First-principles data

## ordered Sn$_{0.5}$GeSi$_{1.5}$N$_{4}$ (space group Pm, monoclinic)
MACE-MPA-0 (machine-learned potential) results
elastic Debye temperature θ$_{D}$: 590.3 K

## Zn2SSe (space group P3m1)
DFT-PBE results
atomic volume: 22 A^3/atom

## In2AlP3 (space group P3m1)
DFT-PBEsol results
density: 4.096 g/cm3
mean nearest-neighbour (NN) spacing: 2.458 angstrom
lattice constant a: 4.047 angstrom
cell length c: 19.99 angstrom
mean distance between the phosphorus site and the 4 closest atoms: 2.486 angstrom

## indium monoselenide (InSe), atomically thin sheet
DFT-r2SCAN results
CBM depth below vacuum: 4.3 eV